First-principles data

1. bare monoclinic-phase ZrO2 (-111) substrate, reacted trisilylamine (split into SiH3 (on O) and H6NSi2 (on Zr)), adsorbed at an areal density of 0.75/nm²: r²SCAN on r²SCAN+rVV10 geometries (remark: other products may be lower) ΔVL on adsorption with respect to the adsorbate-free substrate 0.00 eV